DFT results

CaLa8Ir4 [I4/m], (100) surface; r2SCAN; surface energy σ: 0.60 J/m²
LiIn7Te4Se16 [I-4]; r²SCAN+rVV10 (remark: the magnetic order is undecided); maximum local magnetic moment: 0.12 μ_B; magnetization: 0.03 T; absolute spin polarisation at the Fermi level: 84 %
TiVC2 [R-3m], neutral C vacancy; r2SCAN; change in net spin moment caused by a single vacancy: 0.00 μ_B
CaGaAlSe₄ [No. 125]; r²SCAN+rVV10; hydrogenic donor ionization energy ED: 47.1 meV; donor Bohr radius: 14.0 Å; static permittivity εs in the screened Coulomb potential of a point charge: 11.0
ScNbSi [No. 62]; r2SCAN; weighted surface energy γ̄ (Wulff shape): 1.774 J/m²; largest {hkl} Wulff area fraction: 26 %; flatness of the Wulff construction: 1.11; elongation of the equilibrium morphology: 1.01; Wulff crystal sphericity: 0.95; formation energy at a particle size of 5 nm: -0.382 eV per atom
Cu4Ge [I4/m]; r2SCAN; density: 8.92 g/cm^3; E_hull (compound itself excluded from the hull): 20 meV/atom; E_coh per atom: 3.87 eV per atom; density of states at the Fermi energy: 0.25 per eV per atom
As2Te2S [P21/c]; r²SCAN+rVV10; E_form: -0.06 eV per atom
Y₃BCl₃ [No. 214], (100) slab; r2SCAN; surface energy σ: 0.67 J/m²
La4Pb3 [I-43d], (411) surface; r²SCAN+rVV10; surface energy σ: 1.10 J/m²
La₂Al₂Ge [No. 63]; r2SCAN; compression modulus: 67 GPa
Ti₇Sn₄ [No. 6]; r2SCAN; E_form: -0.34 eV per atom
CeCuGe2 [Cmcm], (111) surface; r2SCAN; work function Φ: 3.52 eV
beta1-Mg₃In, hydrogen interstitial defect (Hᵢ); r2SCAN; H binding energy (one added atom): -0.14 eV; effective volume of one added hydrogen atom: -0.3 Å3; change in total magnetic moment of the cell on adding one H atom: 0.00 μ_B
CdAs4 [P41212]; r²SCAN+rVV10; volume per atom: 24.1 Å³/atom
Tl2SeS [Fmmm]; r²SCAN+rVV10; density: 7.96 g/cm^3; E_hull (compound itself excluded from the hull): 4 meV/atom; E_coh per atom: 2.97 eV per atom
GaZr₄N₃ [No. 194], (0001) slab; RPA, on RPBE's structures; CO adsorption energy (RPA): -2.38 eV